Calculated properties

* NbSiC2 (Pm): SCAN density of states within about 0.4 eV of the Fermi level 0.287 states/eV per atom
* ordered Hf0.25Ti0.75N (Cmmm), +2% equibiaxial strain in (100): PBEsol density of states within about 0.2 eV of the Fermi level 0.414 states/eV per atom, energy relative to the unstrained cell 13.78 meV/atom, mean in-plane stress, positive in tension 11.07 GPa
* BaSrHfZrO6 (P2/m): SCAN volume 14.2 Å³/atom
* SrCaTi2O6 (Imm2): PBEsol (remark: doubtful: it includes the strain energy of another functional's geometry) energy of formation -3.22 eV/atom
* CSi7 (Amm2), uniaxial [010] strain of -0.5%: GFN1-xTB (tight binding) volume 19.0 Å³/atom
* GeSi6C7 (R3m): SevenNet-0 (machine-learned potential) shear modulus (Hill average) 118.0 GPa, Young's modulus (Hill average) 296.2 GPa, elastic constant C11 376.0 GPa, elastic constant C12 142.9 GPa, elastic constant C13 91.52 GPa, elastic constant C33 406.4 GPa
* Sc6GaN7 (C2/m): PBEsol energy of formation -1.77 eV/atom
* Bi2RuFeO6 (R3), +3% [0001] uniaxial strain, lateral dimensions fixed: PBE density of states within about 0.2 eV of the Fermi level 0.682 states/eV per atom, spin polarisation near the Fermi level 43.50 %, largest spin moment on one atom 3.491 μB, energy relative to the unstrained cell 2.800 meV/atom, uniaxial stress, positive in tension 2.696 GPa
* CuCoAl2 (Fm-3m), on the lattice of IrCoAl2: r²SCAN net moment 0.17 μB/atom
* ZnTe (zinc telluride) (P63mc), uniaxial [0001] strain of -0.5%: rev-vdW-DF2 calculated band gap 1.29 eV; vs measured: unstrained ZnTe (cubic, F-43m): band gap = 2.25 eV (300 K)
* WSSe, nanosheet: SCAN calculated smallest direct gap 1.776 eV
* Hf2NbO6 (P-3m1), uniaxial [1-100] strain of -0.75%: PBEsol lattice constant a 3.508 Å, lattice constant c 8.731 Å, density 9.694 g/cm³, mean distance to the nearest neighbour 2.151 Å, shortest distance from Nb to its first shell of neighbours 2.146 Å, longest distance from Nb to its first shell of neighbours 2.158 Å
* Sc2YInO6 (R3), +1.5% biaxial strain in the (0001) plane: r²SCAN energy relative to the unstrained cell 5.726 meV/atom, mean in-plane stress, positive in tension 5.047 GPa
* AlIn2P2As (I-4m2): PET-OMAD-S (machine-learned potential) (remark: without LO-TO splitting) top optical phonon 393 cm-1
* Sc2AlBiO6 (R3), -1% biaxial strain in the (0001) plane: PET-MAD-S 1.6 (machine-learned potential) energy relative to the unstrained cell 2.895 meV/atom, mean in-plane stress, positive in tension -3.983 GPa
* Sr2Ni2O5 (P4/mmm): SevenNet-l3i5 (machine-learned potential) shear modulus (Hill average) 45.49 GPa, Young's modulus (Hill average) 117.4 GPa, elastic constant C11 188.0 GPa, elastic constant C12 50.42 GPa, elastic constant C13 54.86 GPa, elastic constant C33 147.6 GPa